Simulation summary

1. ZnCuAgY3Al3 in P-6, hexagonal: PET-MAD-S 1.6 (machine-learned potential) formation energy -0.52 eV/atom
2. PbHg2SiP4 in I-4, tetragonal: hybrid DFT (HSE06) formation energy 0.04 eV/atom
3. Cr3P4 in Immm, orthorhombic: DFT (LDA) (remark: doubtful: it includes the strain energy of another functional's geometry) formation energy -0.42 eV/atom
4. Mo4GaTe4Se4 in F-43m: DFT (r2SCAN) (remark: doubtful: it includes the strain energy of another functional's geometry) formation energy -0.55 eV/atom
5. PtCr2WP in P4/mmm, tetragonal: WC (remark: doubtful: it includes the strain energy of another functional's geometry) formation energy 0.62 eV/atom
6. Sn2TiS6 in P-31m, trigonal: r2SCAN+rVV10 formation energy -0.84 eV/atom
7. Ni5Ru4 in I4/mmm, tetragonal: DFT (r2SCAN) formation energy 0.16 eV/atom
8. NiPd2HfGe2 in P-4m2, tetragonal: DFT (LDA) (remark: doubtful: it includes the strain energy of another functional's geometry) formation energy -0.36 eV/atom
9. Zn2Si2P3Bi in C2, monoclinic: PET-OMat-S (machine-learned potential) formation energy -0.12 eV/atom
10. AlPtCoNb in F-43m, cubic: MACE-MPA-0 (machine-learned potential) formation energy -0.46 eV/atom
11. In2CuAu2 in C2/m, monoclinic: PET-OMat-S (machine-learned potential) (remark: doubtful: it relaxed to a cell whose proportions differ from the given one's by over 8%) formation energy 0.00 eV/atom
12. Al4AgGdGe2 in R-3m, rhombohedral: hybrid DFT (HSE06) formation energy -0.30 eV/atom
13. Bi3SbS3 in P2_1/m, monoclinic: TPSS (remark: doubtful: it includes the strain energy of another functional's geometry) formation energy -0.22 eV/atom
14. InBAs2 in P3m1: DFT-PBEsol formation energy 0.27 eV/atom
15. CaSiS3 in Pm-3m, cubic: RPA@r2SCAN formation energy -0.94 eV/atom
16. NiRu5Nb2 in Pmmm, orthorhombic: DFT (r2SCAN) formation energy -0.20 eV/atom